{"formula": "gaseous Ru(acac)(CO)2", "case": "name: (acetylacetonato)dicarbonylruthenium", "xc": "G0W0@ωB97X-D3(BJ)//ωB97X-D3(BJ)", "remark": "not checked against measurements", "binding energy of the occupied level numbered 31 from the HOMO, degenerate sets counted once [eV]": 31.5, "binding energy of the occupied level numbered 32 from the HOMO, degenerate sets counted once [eV]": 34.4}
{"formula": "gaseous NiH(dmap)", "case": "name: (1-dimethylamino-2-propoxo)hydridonickel", "xc": "G0W0@ωB97X-D3(BJ)//ωB97X-D3(BJ)", "remark": "not checked against measurements", "binding energy of the occupied level numbered 31 from the HOMO, degenerate sets counted once [eV]": 15.8, "binding energy of the occupied level numbered 32 from the HOMO, degenerate sets counted once [eV]": 16.4, "binding energy of the occupied level numbered 33 from the HOMO, degenerate sets counted once [eV]": 16.4, "binding energy of the occupied level numbered 34 from the HOMO, degenerate sets counted once [eV]": 16.9, "binding energy of the occupied level numbered 35 from the HOMO, degenerate sets counted once [eV]": 17.2, "binding energy of the occupied level numbered 36 from the HOMO, degenerate sets counted once [eV]": 17.3}